We ran r2SCAN+rVV10 on atomic Cl adsorbed on amorphous SiO2 with 2.1 OSiMe3 and 2.1 OH per nm² (coverage 0.69 per nm²) (remark: distant slab atoms move, so it may depend on the cell's size; one small patch, and a learned potential made the glass; the surface is metastable, as it has a lower form; at best metastable, as a reacted form is lower in r2SCAN+rVV10) and found that its min. d(H···Cl), H-bond with surface O-H as the donor is 2.18 Å.